r2SCAN-D4//rev-vdW-DF2 gives gaseous Al2(NEt2)2(tBu)2Cl2 in the saturated vapor over solid Al2(NEt2)2(tBu)2Cl2 (molecular crystal, space group P-1, 1 formula unit per primitive cell, hypothetical packing copied from the Ga analogue) (remark: the same calculation in rev-vdW-DF2 missed its lab check on differences between like compounds; melting and decomposition are ignored; this method overstates metal-organics' vapor pressures, on average over tenfold) a y_i at T_sat(1 Torr) of 1.
r2SCAN+rVV10//rev-vdW-DF2 predicts that gaseous Ta4Cl16F4 in the saturated vapor over solid Ta4Cl16F4 (molecular crystal, space group I-4, 1 formula unit per primitive cell) (remark: the same calculation in rev-vdW-DF2 missed its lab check on differences between like compounds; melting and decomposition are ignored) has a y_i at T_sat(1 Torr) of 0.00086.
PBE0-D4//rev-vdW-DF2 gives gaseous InC12H27O3 in the saturated vapor over solid In2(OtBu)6 (molecular crystal, space group P-1, 1 formula unit per primitive cell, an ordered model of a disordered crystal) (remark: the same calculation in rev-vdW-DF2 missed its lab check on differences between like compounds; melting and decomposition are ignored; this method overstates metal-organics' vapor pressures, on average over tenfold; a very soft mode may overstate the entropy and pressure) a y_i at T_sat(1 Torr) of 5.7e-10.
rev-vdW-DF2 predicts that gaseous Zn2(C6H14NO)2(Et)2 in the saturated vapor over solid Zn2(C6H14NO)2(Et)2 (C6H14NO has SMILES CC([O-])CCN(C)C) (molecular crystal, space group P-1, 2 formula units per primitive cell) (remark: this method missed its lab check on differences between like compounds; melting and decomposition are ignored; this method overstates metal-organics' vapor pressures, on average over tenfold; the volume may be wrong, to judge by measurements; this functional's sublimation energies depend on the pseudopotentials) has a y_i at T_sat(1 Torr) of 0.98.